Computed values

1. SrPb in Cmcm: DFT (r2SCAN) incompressibility 31 GPa
2. Cr4Pt3Ge in I4/mmm: DFT-PBE E_f -0.27 eV/atom
3. YAu2Ge2 in P4/nmm: DFT (r2SCAN) net magnetic moment μ 0.00 μ_B/atom
4. CsRbPa2S6 in Fm-3m: DD-r²SCANH with spin-orbit coupling theoretical energy band gap 2.01 eV
5. Li2AuAs in Cmcm: HSEsol volumetric mass density 6.90 g/cm^3, energy relative to competing phases -42 meV per atom
6. Se6I2 in C2: r²SCAN+rVV10 volumetric mass density 4.73 g/cm^3, energy relative to competing phases 41 meV per atom, E_coh per atom 2.35 eV/atom
7. Pb2MnSiO6 in C2/c: r²SCAN+U volumetric mass density 7.07 g/cm^3, energy relative to competing phases 107 meV per atom
8. ZnW2O4 in Fd-3m: hybrid DFT (HSE06) theoretical energy band gap 0.00 eV
9. CsVMo2O8 in P-3m1: r²SCAN+U E_f -2.18 eV/atom
10. BiMnO(AsO4) in P-1: r²SCAN+U E_f -1.69 eV/atom
11. K2Cu3O4 in C2/m: DFT (r2SCAN) volumetric mass density 3.83 g/cm^3, energy relative to competing phases 45 meV per atom, E_coh per atom 3.76 eV/atom, electronic DOS g(E_F) 0.27 per eV per atom
12. HfOsIrSn in F-43m: DFT-PBE net magnetic moment μ 0.19 μ_B/atom
13. HgHCl in P4/nmm: hybrid DFT (HSE06) theoretical energy band gap 5.17 eV
14. FeOCl in Pmn21: r²SCAN+U maximum altermagnetic spin splitting 0.04 eV, mean altermagnetic band splitting 0.007 eV, stabilization energy of the best altermagnetic state over the best non-altermagnetic state 0.3 meV per magnetic atom
15. LiRh8 in I4/mmm: DFT (r2SCAN) volumetric mass density 11.21 g/cm^3, energy relative to competing phases 71 meV per atom, E_coh per atom 4.98 eV/atom, electronic DOS g(E_F) 1.21 per eV per atom
16. BaN2 in I4/mmm: DFT (r2SCAN) volumetric mass density 4.90 g/cm^3, E_coh per atom 4.55 eV/atom, electronic DOS g(E_F) 0.086 per eV per atom
17. I in P-1: r²SCAN+D3 E_f 0.03 eV/atom
18. Mg2ZnN2 in Pnnm: hybrid DFT (HSE06) E_f -0.30 eV/atom
19. CsKFe2O4 in P2221: DFT (r2SCAN) net magnetic moment μ 0.00 μ_B/atom
20. Cs2SF6 in P4mm: DFT (r2SCAN) volume per atom 20.3 A^3/atom
21. Cs5FeO4 in I-4: DFT-PBE maximum local magnetic moment 3.35 Bohr magnetons, μ_0M 0.00 T, absolute DOS spin polarization at E_F 0.0 %, energy of the lowest non-ferromagnetic order relative to the ferromagnetic state -9 meV per magnetic atom
22. K2Cr3F9 in P1: r²SCAN+U volume per atom 14.3 A^3/atom
23. CuBeP in P4/nmm: HSEsol theoretical energy band gap 1.27 eV
24. K2PdCl2F2 in Cmmm: DFT (r2SCAN) volumetric mass density 3.17 g/cm^3, energy relative to competing phases 5 meV per atom, E_coh per atom 3.45 eV/atom
25. K2CoVF6 in Fm-3m: r²SCAN+U volume per atom 13.8 A^3/atom
26. rocksalt ZrN in Fm-3m: derived from r²SCAN and from the RPA on formation and cohesion (on PBE's orbitals) RPA correction to the formation energy 0.10 eV/atom
27. InNbI8 in Cmcm: r²SCAN+rVV10 volume per atom 41.3 A^3/atom
28. LiBaLaWO6 in P21: hybrid DFT (HSE06) volume per atom 13.3 A^3/atom
29. La3CuO6 in C2/m, NSP calculation: r²SCAN+U E_f -2.99 eV/atom
30. KCaAs in F-43m: hybrid DFT (HSE06) theoretical minimum direct energy gap 2.26 eV
31. NdB4 in P4/mbm: DFT-PBE volumetric mass density 5.77 g/cm^3, energy relative to competing phases -72 meV per atom, electronic DOS g(E_F) 0.10 per eV per atom [experimental value: density 5.82 g/cm³ (X-ray lattice parameters)]
32. Pd3TlH in Pm-3m: DFT (r2SCAN) volumetric mass density 12.72 g/cm^3, energy relative to competing phases -90 meV per atom, E_coh per atom 3.63 eV/atom, electronic DOS g(E_F) 0.08 per eV per atom